DFT results

According to transition-state theory on rev-vdW-DF2 on r²SCAN+rVV10 geometries, one NH3 molecule in GeS2 (amorphous) (remark: not checked against measurements; a learned potential made the glass; uncertain by an order of magnitude or more; a real film may be far more permeable; in some cells one of the path's saddles is unconfirmed, so the barrier may be too low, or a lower path may be missing, or the barrier is only a lower bound for its path, or the top is approximate, as no saddle converged) has a log10 of the permeability in mol/(m s Pa) (dilute gas, 200 °C, median over 5 cells) of -15.2 and a log10 of the permeability in mol/(m s Pa) (dilute gas, 400 °C, median over 5 cells) of -15.0.

According to transition-state theory on r²SCAN on r²SCAN+rVV10 geometries, one N2 molecule in GeO2 (amorphous) (remark: not checked against measurements; a learned potential made the glass; uncertain by an order of magnitude or more; a real film may be far more permeable; in some cells the top is approximate, as no saddle converged) has a log10 of the permeability in mol/(m s Pa) (dilute gas, 25 °C, median over 5 cells) of -31.6, a log10 of the permeability in mol/(m s Pa) (dilute gas, 200 °C, median over 5 cells) of -25.5 and a log10 of the permeability in mol/(m s Pa) (dilute gas, 400 °C, median over 5 cells) of -22.3.

At the transition-state theory on r²SCAN+rVV10 level, one H2O molecule in amorphous Hf2Si2O5N2 (at one cell's bottleneck, in a ring of 3 Hf, 2 Si, 1 N and 4 O atoms, centred 1.84 Å from the nearest atom of the undisturbed glass, closest contact H to O 1.45 Å) (remark: not checked against measurements; a learned potential made the glass; for the intact gas, which may also react with the glass; uncertain by an order of magnitude or more; a real film may be far more permeable) shows a log10 of the permeability in mol/(m s Pa) (that cell's, dilute gas, 200 °C) of -32.2, a log10 of the permeability in mol/(m s Pa) (that cell's, dilute gas, 400 °C) of -27.5 and a log10 of the permeability in mol/(m s Pa) (that cell's, dilute gas, 900 °C) of -22.6.

According to transition-state theory on r²SCAN on r²SCAN+rVV10 geometries, one Kr atom in Y2Si2O7 (amorphous) (remark: not checked against measurements; a learned potential made the glass; uncertain by an order of magnitude or more; a real film may be far more permeable; in some cells a lower path may be missing, or counted from a lower form of the glass) has a log10 of the permeability in mol/(m s Pa) (dilute gas, 25 °C, median over 5 cells) of -97.4, a log10 of the permeability in mol/(m s Pa) (dilute gas, 200 °C, median over 5 cells) of -66.7, a log10 of the permeability in mol/(m s Pa) (dilute gas, 400 °C, median over 5 cells) of -51.2 and a log10 of the permeability in mol/(m s Pa) (dilute gas, 900 °C, median over 5 cells) of -35.5.